DFT results

* BaO12Pd3Rh4 in Im-3, cubic: r2SCAN meta-GGA plasma frequency 1.47 eV, rms Fermi velocity 1.38 ×10⁵ m/s, resistivity times mean free path 35.1 ×10⁻¹⁶ Ω m², spin polarisation of current -41 %
* ScAu2Al in Fm-3m: r2SCAN meta-GGA (remark: metallic, and in good metals electrons carry most of the heat) electronic thermal conductivity by Wiedemann Franz at 300 K 18 W/(m K), bulk over shear modulus 5.77, longitudinal sound speed 3.80 km/s, transverse sound speed 1.43 km/s, mean sound speed 1.62 km/s, Debye temperature 185 K, minimum lattice thermal conductivity 0.55 W/(m K)
* Ba4Ag2O in I4/mmm: r2SCAN meta-GGA unscreened plasma energy of free electrons 2.41 eV, least unscreened plasma energy over polarisations 1.76 eV, lowest plasmon 2.23 eV, width of clear window above plasmon 0.00 eV, plasmonic quality −ε1/ε2 at 633 nm 0.24, sunlight absorbed by an opaque piece 50 %
* MoTaV14 in Cmmm, orthorhombic: r2SCAN meta-GGA states at Fermi level with spin-orbit coupling 1.28 per eV per atom
* PuReB2 in Pnma: r2SCAN meta-GGA resistivity times mean free path along worst axis 33.7 ×10⁻¹⁶ Ω m²
* C30H16N4 in P-1, triclinic: r²SCAN+rVV10 formation energy 0.13 eV/atom
* Ga2MgTi2 in P4/mbm, tetragonal: r2SCAN meta-GGA wavelength (dip in reflectance) 590 nm, reflectance (dip in reflectance) 49 %
* Ac3Pt4Si2 in C2/m, monoclinic: r2SCAN meta-GGA field gradient Vzz (Si) 2.18 ×10²¹ V/m², field gradient's asymmetry (Si) 0.01
* Tl2CuCoO4 in Fddd: r²SCAN+U+rVV10 nearest neighbours (Co–O) 1.82 Å, nearest neighbours (Cu–O) 1.82 Å, nearest neighbours (Tl–O) 2.39 Å
* PdZnZr in Immm, orthorhombic: r2SCAN meta-GGA electrons per atom (filled shells, Zr 4d) 3.3, band centre from the Fermi level (filled shells, Zr 4d) -1.92 eV, electrons per atom (filled shells, Pd 4d) 9.3, band centre from the Fermi level (filled shells, Pd 4d) -3.27 eV, electrons per atom (filled shells, Zn 3d) 9.9, band centre from the Fermi level (filled shells, Zn 3d) -7.22 eV
* Hf8C2O in C2/m: r2SCAN meta-GGA resistivity times mean free path along worst axis 41.3 ×10⁻¹⁶ Ω m²
* ClK7O12 in R-3, rhombohedral: r2SCAN meta-GGA volume 17.2 Å³/atom
* CaCeRb2Se4 in P2/m, monoclinic: r²SCAN+rVV10 volume 31.3 Å³/atom
* Rh4Si4Sr3 in I-43m, cubic: r2SCAN meta-GGA interband ε2 (0.5 eV) 79, interband ε2 (0.75 eV) 59, interband ε2 (1 eV) 43, interband ε2 (1.25 eV) 21, interband ε2 (1.5 eV) 13, interband ε2 (2 eV) 13
* MgMn3O8Ti in P1, triclinic: r²SCAN+U electron mass (at 18° from a) 1.1 m_e, electron mass (at 11° from [111]) 2.4 m_e, electron mass (at 17° from [1−11]) 10 m_e
* B2NiRh3 in C2/m, monoclinic: r2SCAN meta-GGA calculated band gap 0.00 eV
* O8V3Zn2 in P63mc, hexagonal: r²SCAN+U elastic constant (C11) 309 GPa, elastic constant (C12) 131 GPa, elastic constant (C13) 103 GPa, elastic constant (C33) 213 GPa, elastic constant (C44) 33.3 GPa
* Al2Ca3Zn9 in Immm, orthorhombic: r2SCAN meta-GGA unscreened plasma energy of free electrons 4.72 eV, least unscreened plasma energy over polarisations 4.16 eV, lowest plasmon 12.13 eV, plasmonic quality −ε1/ε2 at 633 nm 0.63, sunlight absorbed by an opaque piece 30 %, daylight through a 10 nm film 21 %
* MgPt12Y3 in P4/mmm, tetragonal: r2SCAN meta-GGA plasma frequency 4.17 eV, rms Fermi velocity 3.76 ×10⁵ m/s, resistivity times mean free path 11.9 ×10⁻¹⁶ Ω m², lowest plasma frequency 3.15 eV, highest plasma frequency 4.59 eV, resistivity times mean free path along best axis 10.1 ×10⁻¹⁶ Ω m²
* C18H9F4N3O4 in P-1, triclinic: r²SCAN+rVV10 electrons per atom (filled shells, N 2p) 2.9, band centre from the valence band top (filled shells, N 2p) -5.30 eV, electrons per atom (filled shells, F 2p) 5.2, band centre from the valence band top (filled shells, F 2p) -6.09 eV
* Y2Fe3 in Cmce: HSE06 hybrid DFT calculated band gap 0.00 eV
* Pt6ScTa in P4/mmm, tetragonal: r2SCAN meta-GGA quadrupole coupling size (Ta) 142 MHz, highest NQR line (Ta) 30.5 MHz
* CmS2Br2 in C2/m, monoclinic: HSE06 hybrid DFT calculated least direct gap 2.27 eV, calculated band gap with spin-orbit coupling 2.23 eV
* Sc2InSe in R3m: r2SCAN meta-GGA interband ε2 (0.5 eV) 63, interband ε2 (0.75 eV) 27, interband ε2 (1 eV) 19, interband ε2 (1.25 eV) 21, interband ε2 (1.5 eV) 21, interband ε2 (2 eV) 15